HSE06+D3 predicts that a two-dimensional (2D) nanosheet of monoclinic Ge2PtS2Te2 (C2/m, no. 12) (2-layer-thick film) has a calculated band gap of 1.1 eV. N12-SX predicts that orthorhombic La2STe2(010) surface (Cmc21, no. 36) (8.8 Å thick film) has a calculated band gap of 2.1 eV.